Computed values

NH2/H-terminated AlN(10-10) (one NH2 on each surface Al, one H on each surface N), band of the bend of NH bonded to three Al (the 4th highest in wavenumber of 4 such; one mode per cell) at the reacting site after the step N-H* + HfCl4 → N-HfCl3* + HCl, 0.9 nm² cell
functional: DFT-PBEsol
remark: not checked against measurements; the product may have lower forms
IR intensity per cell with the field normal to the surface: 4.4 km/mol

amorphous In-Ga-Zn-O (In:Ga:Zn = 3:1:1), O atom (bonded to 4 In; to 3 In without the defect; 3.74 Å from the defect) at an O vacancy with one H 3.4 Å away (charge -1; as H on metal; the missing O was bonded to 2 In, 1 Ga and 1 Zn; the metals nearest to the vacant site are In at 1.9 Å, In at 1.9 Å, In at 2.5 Å, Zn at 2.5 Å and Ga at 3.3 Å)
functional: DFT-r2SCAN
remark: not checked against measurements; a learned potential made the glass; metals trap two of the electrons, and in HSE06 such forms are almost never as stable as charge +1; without the cell's charged background, about 0.2 eV higher per unit of positive charge; with the core hole its sign may differ
O 1s binding energy shift in the initial-state approximation, relative to the O mean in the pristine film: 0.18 eV
O 1s BE shift (initial state only, same atom, defective minus pristine): 0.48 eV

β-Ga2O3, molybdenum-for-gallium substitution, charge +1, spin 1, on the Ga site with 6 O at a mean 2.00 Å, about C1 symmetry, nucleus: Ga with 4 O at 1.83 to 1.85 Å, 3.38 Å from the atom with the most spin
functional: DFT-HSE06
⁶⁹Ga quadrupole coupling constant: 15.1 MHz
EFG asymmetry (V_xx − V_yy)/V_zz: 0.39
Voronoi spin population of the atom: 0.006 electrons
spin-up minus spin-down s occupation in the atom's PAW sphere: 0.003 electrons
N_p↑ − N_p↓ in the atom's PAW sphere: 0.003 electrons
integrated d spin density inside the atomic PAW sphere: 0.001 electrons

zinc-blende SZn (space group F-43m), sulfur-on-zinc antisite, net spin 0 μB at charge 0 and 1 μB at charge -1
functional: r²SCAN + one-dimensional multiphonon theory with HSE06 coupling
remark: a lower electronic state was found; the carrier changes its orbital on the way; one vibration describes it poorly; from an extrapolated curve; such values missed their lab check badly, and real capture can be far faster
direct multiphonon electron capture cross-section at room temperature, charge state 0: 9.4e-16 cm²

initially clean ZrN(100) with 4.8 nm⁻² of N replaced, each by 2 O, removal of one surface atom as Zr(g), 0.84 nm² cell
functional: r²SCAN+rVV10
remark: not checked against measurements; a rebuilt layer, which a real surface needn't reach; an upper bound
lowest-energy removal cost among the sites examined, any ligands taken off the surface: 7.31 eV

wurtzite ZnO with Sc on 12.5% of the cation sites and compensating vacancies on 6.25% of the cation sites, stress-free, one quasi-random Zn39Sc6O48 cell
functional: DFT (LDA)
remark: not checked against measurements
static dielectric constant perpendicular to c at fixed strain: 8.98
static relative permittivity ε_r along c at constant strain: 11.45

hydroxylated α-Al2O3(0001) surface with 15.3 bridging OH groups per nm², band of the O-H stretch of weakly hydrogen-bonded OH bonded to two Al (2 modes per cell) at the reacting site before the step O-H* + (O)2MoF4* → (O)3MoF3* + HF (earlier: MoF6 binds at O-H and loses F as HF, then the grafted group loses F as HF to another O-H), 1.4 nm² cell
functional: rev-vdW-DF2
remark: not checked against measurements
IR intensity per cell with the field normal to the surface: 40 km/mol

β-Si3N4 (space group P63/m), Al on Si's site next to B on Si's site, in its lowest form at each charge
functional: DFT-HSE06
remark: not checked against measurements
relaxation volume for q = -1, E_F at the VBM: -2.2 Å3
relaxation volume (charge state -1, electron reservoir at the CBM): -4.4 Å3

a layer of atomic N on the Al-terminated Al3Ta(110) surface, 4.3 N atoms/nm²
functional: r²SCAN+rVV10 on rescaled rev-vdW-DF2 geometries
remark: the same calculation in rev-vdW-DF2 missed its lab check on pure metals
mean adsorption energy per N atom, N taken from gaseous NH3 minus 3/2 H2, negative if exothermic: 0.19 eV

α-cristobalite SiO2(101) with a single-silanol density of 4.9 nm⁻², band of the O-H stretch of weakly hydrogen-bonded OH bonded to Si (2 modes per cell) at the reacting site before the step O-SiMe3* + [AlMe2(OiPr)]2 → O-Al2Me3(OiPr)2* + SiMe4 (earlier: SiMe3(NMe2) binds at O-H and loses NMe2 as HNMe2), 1.6 nm² cell
functional: rev-vdW-DF2
remark: such values missed their lab check in r2SCAN+rVV10
ω_harm (intensity-weighted mean): 3606 cm-1

baddeleyite-type HfO2, defect pair of a silicon-for-hafnium substitution and a niobium-for-hafnium substitution, net spin 1 μB at charge 0 and 2 μB at charge -1, in a metastable form at charge 0
functional: DFT-r2SCAN
remark: from an extrapolated curve; such barriers missed their lab check, and real ones can be far lower
classical e⁻ capture barrier (CCD curve crossing, q_initial = 0): 0.01 eV

all-amorphous HfO2-on-InGaZnO4 stack, O atom (bonded to 1 Si at 1.66 Å, 1 Ga at 1.89 Å and 1 Zn at 1.99 Å; bonded to the added Si; 4.6 Å into the amorphous InGaZnO4 from the interface) at Si on Ga's site with added H (charge +2; 2.6 Å into the amorphous InGaZnO4 from the interface) in a stack
functional: PBEsol ΔSCF on HSE06 geometries
remark: atoms' shifts narrowly missed their lab check; one small model of the interface; includes a wider rearrangement of the stack
O 1s XPS peak shift toward higher binding energy from the average position inside the amorphous InGaZnO4 before the defect is introduced: 1.55 eV
O 1s binding energy shift due to initial-state effects, relative to the line averaged over the interior of the amorphous InGaZnO4 before the defect is introduced: 0.89 eV
total minus initial-state O 1s BE shift, both measured from the mean line inside the amorphous InGaZnO4 with the defect absent: 0.66 eV

amorphous In-Ga-Zn-O (In:Ga:Zn = 2:3:1), O atom (neighbours Ga at 1.80 Å (which has 4 O), Ga at 1.86 Å (5 O)), defect-free, quenched sample 4, 1 eV broadening, energy scale calibrated to ZnO's measured peak
functional: LAK with a full core hole on r²SCAN geometries
remark: such values missed their lab check; a learned potential made the glass
O K-edge XANES onset energy at σ = 0.25 Mb: 531.77 eV
O K-edge absorption centroid position in the 528–548 eV window: 538.55 eV
position of the 1st of 4 absorption peaks at the O K edge: 533.3 eV
absorption peak position E_peak at the O K edge (peak 2 of 4): 536.4 eV
E_peak (O K-edge absorption, peak 3 of 4): 541.0 eV
oxygen K-edge absorption peak energy (4th of 4 peaks): 545.7 eV

clean W(110), surface W atom (bonded to 10 W, and to N of the adsorbate; 0.1 Å above the adsorbate-free surface's top heavy atom; one of 2 alike) beside the adsorbed product of the step NMe2* → MeN=CH2* + H* (earlier: NMe2 is adsorbed alone), coverage 0.88 per nm²
functional: r²SCAN ΔSCF on r²SCAN+rVV10 geometries
remark: its lab check passed, but had no case like this; the product may have lower forms
W 4f7/2 core-level binding energy relative to E_F (calibrated against one experimental peak): 31.28 eV
tungsten 4f7/2 core-electron binding energy shift (ΔCEBE) from the same level in the substrate: -0.11 eV
W 4f7/2 CLS in the initial-state approximation, relative to the substrate peak: 0.02 eV
final-state relaxation term in BE(W 4f7/2) − BE(substrate W 4f7/2): -0.13 eV

zinc-blende AlAs, defect pair of a hydrogen interstitial and a missing arsenic atom, charge -1, Cs symmetry, local vibrational mode: the 2nd highest of 5, a bend or wag of H across its bonds to Al and Al
functional: PBEsol at r²SCAN's lattice
harmonic frequency calculated in the 64-atom host supercell with one k-point: 434 cm-1

CO adsorbed on Si(111) with monolayer OH termination of the top Si atoms, coverage 0.87 per nm², intact
functional: RPBE-D3//r²SCAN+rVV10
remark: not checked against measurements; an idealized termination
electronic adsorption energy ΔE_ads, exothermic negative: -0.21 eV

amorphous In-Ga-Zn-O (In:Ga:Zn = 10:1:1), O atom (bonded to 4 In; 2.46 Å from the defect) at an O vacancy (charge +2; the missing O was bonded to 3 In; nearest metals In at 1.8 Å, In at 2.4 Å, In at 2.5 Å, In at 3.2 Å and In at 3.3 Å)
functional: HSE06 on r²SCAN geometries
remark: such values missed their lab check; a learned potential made the glass; the sign means little, as η is near 1
¹⁷O quadrupolar coupling constant C_Q: -2.08 MHz

C-type O3Y2, defect pair of a hydrogen interstitial and a hafnium-for-yttrium substitution, charge -1, spin 1/2, on the Y site with 6 O at a mean 2.28 Å, about C1 symmetry, nucleus: Y with 6 O at 2.24 to 2.39 Å, 3.81 Å from the atom with the most spin
functional: r²SCAN on HSE06 geometries
remark: hardly checked against measurements for such a metal; the orbital term is left out, and may be large; the isotropic part lacks core polarization
isotropic HFCC of ⁸⁹Y: -19.1 MHz
A_dip(⁸⁹Y) (A∥ = A_iso + 2A_dip): -2.83 MHz

AlH(CH3)2 adsorbed on Al/Ni-terminated NiAl(110) precovered with 2.4 acac per nm², 1.64 nm² cell, acac: acetylacetonate
functional: rev-vdW-DF2
remark: an adsorbed state may be short-lived
adsorbate net charge from Bader charge analysis: 0.12 e
Δφ on adsorption: 0.07 eV
wavenumber of the stiffest harmonic adsorbate mode: 3000 cm-1

clean Pt(111), surface Pt atom (bonded to 9 Pt, and to C of the adsorbate; 0.1 Å above the adsorbate-free surface's top heavy atom; one of 3 alike) beside the adsorbed product of the step CCTBA → CO* + C11H10Co2O5* (CCTBA dissociates at its Co-C bond), coverage 0.94 per nm²
functional: r²SCAN ΔSCF on r²SCAN+rVV10 geometries
remark: its lab check passed, but had no case like this; the program warned about the relaxation's electronic state; the product may have lower forms
Pt 4f7/2 core-level binding energy relative to E_F (calibrated against one experimental peak): 71.22 eV
platinum 4f7/2 core-electron binding energy shift (ΔCEBE) from the same level in the substrate: 0.16 eV
Pt 4f7/2 CLS in the initial-state approximation, relative to the substrate peak: -0.17 eV
final-state relaxation term in BE(Pt 4f7/2) − BE(substrate Pt 4f7/2): 0.33 eV

reaction Al(C2H5)3* + ZrCpCl3* → Al(C2H5)3Cl* + ZrCpCl2* on Al-terminated D023-ZrAl3(110)
functional: RPBE//rev-vdW-DF2
activation energy relative to the separately adsorbed reactants: 0.75 eV

amorphous InGaZnO4 generated with a cooling rate of 3 K/ps, Ga atom (neighbours O at 1.75, 1.77 and 1.78 Å; nearest metal Ga at 3.07 Å; 2.72 Å from the defect) at an O vacancy (charge +2; the missing O was bonded to 1 Ga and 2 Zn; nearest metals Zn at 2.2 Å, Ga at 2.7 Å, Zn at 2.8 Å, Zn at 3.0 Å and Ga at 3.5 Å)
functional: HSE06 ΔSCF on r²SCAN geometries
remark: not checked against measurements; a learned potential made the glass; includes a lasting rearrangement of the glass; without the cell's charged background, about 0.2 eV higher per unit of positive charge
gallium 2p core-level binding energy minus its mean value in the film without defects: 1.16 eV

a-GaZnO (Ga:Zn = 2:1), O atom (bonded to 2 Ga and 1 Zn at 1.82 to 1.93 Å), defect-free, quenched sample 6
functional: HSE06 on r²SCAN geometries
remark: such values missed their lab check; a learned potential made the glass
¹⁷O quadrupolar coupling constant C_Q: 3.84 MHz

4H-SiC(0001) (H-covered, one H atop each uppermost Si), recoil ejection of C from the surface, kick 25° from the outward normal at a random open azimuth to the C atom, which has 4 C-Si bonds to the surface and lies 2.10 Å below the highest atom, 0.98 nm² cell at 0 K
functional: RPBE on r²SCAN geometries
remark: not checked against measurements
rigid dissociation energy for loss of neutral C (no atoms relaxed): 12.40 eV

WCl6(ads) → WCl5(ads) + Cl(ads) on Si-terminated tetragonal WSi2(112), CH3-precovered at 4.8 nm⁻², 1.24 nm² cell
functional: r²SCAN+rVV10//rev-vdW-DF2
remark: this method puts whole depositions too far uphill; includes a transfer of charge that depends on the cell, and is probably overstated; an adsorbed state may be short-lived
reaction energy relative to isolated adsorbed species, without coadsorbate interactions: 0.19 eV

Ru(0001) surface with a monolayer of hydrogen adsorbed at fcc hollow sites, N atom (in C16H40N4Ta, which has no bond to the surface; bonded to H, 2 C and Ta) of reacted Ta(NtBu)(NEt2)3 (turned into C16H40N4Ta (with H from the slab, with no bond to the surface)), coverage 0.63 per nm²
functional: PBEsol ΔSCF on r²SCAN+rVV10 geometries
remark: not checked against measurements; other products may be lower; the hole is probably overscreened in this small cell
core-level N 1s binding-energy shift (relative to N bonded to 2 C and Ta in gaseous Ta(NtBu)(NEt2)3, after adding the adsorbate-free surface's work function): 2.81 eV

amorphous In-Ga oxide (In:Ga = 2:1), In atom (bonded to 5 O; 3.65 Å from the defect) at an O vacancy (charge 0; the missing O was bonded to 2 In and 1 Ga; nearest metals In at 1.7 Å, Ga at 1.9 Å, In at 2.4 Å, In at 3.4 Å and In at 3.4 Å)
functional: HSE06 on r²SCAN geometries
remark: such values missed their lab check, which had only other elements; a learned potential made the glass; it may ionize in a larger cell
¹¹⁵In quadrupolar coupling constant C_Q: -178 MHz

(Sr, Hf)-codoped w-AlN with Sr on 12.5% and Hf on 12.5% of cation sites, stress-free, one quasi-random Al36Sr6Hf6N48 cell, lowest unconstrained path found for polarization reversal in 48 formula units
functional: HSE06 on r²SCAN+rVV10 geometries
remark: not checked against measurements
ΔE_sw (switching barrier): 40.2 meV per formula unit

bilayer of GaSe-type GaInS2 (S-In-Ga-S from the bottom) on HfSe2 sliding from AbC AccA to AbC BaaB stacking, sites lettered from the bottom, anions in capitals, strained to a common lattice
functional: r²SCAN+rVV10
remark: not checked against measurements; the shear stress is rough
maximum restoring shear stress on sliding out of AbC AccA stacking: 351 MPa

the reaction Hf(MeCp)* → Hf(cyclo[C(CH2)CHCHCHCH])* + H* on Hf/N-terminated HfN(100)
functional: harmonic transition-state theory on optB88-vdW//rev-vdW-DF2
remark: the same calculation in rev-vdW-DF2 missed its lab check on barriers; the barrier may be too low, as DFT didn't follow the whole path
log10(k_1/s⁻¹), forward step, T = 200 °C: 5.1
log10(k_1/s⁻¹), forward step, T = 300 °C: 6.4
log10(k_1/s⁻¹), forward step, T = 400 °C: 7.4
log₁₀(k_−1/s⁻¹), reverse step, per site with θ = 1 for each reacting adsorbate, T = 300 °C: 2.2

Rh(CH2CHCH2)* on Al/Rh-terminated RhAl(110) precovered with 3.0 I*/nm², 1.01 nm² cell
functional: rev-vdW-DF2
shortest Rh–Al bond length between adsorbate and surface: 2.35 Å
shortest adsorbate-surface Rh-Rh bond length: 2.76 Å
shortest C–Rh bond length between adsorbate and surface: 2.21 Å
longest C-H bond length in the adsorbate: 1.11 Å
longest Rh-C bond length in the adsorbate: 2.19 Å
d_max(C-C) within the adsorbate: 1.47 Å

Si2Ti (space group Cmcm), added Mg atom, having taken the site of one Si, which it pushed off
functional: DFT-r2SCAN
Mg magnetic moment: 0 μB
Ω_rel: 25.5 Å3
d_min(Mg-Si): 2.42 Å
d_min(Mg-Ti): 2.59 Å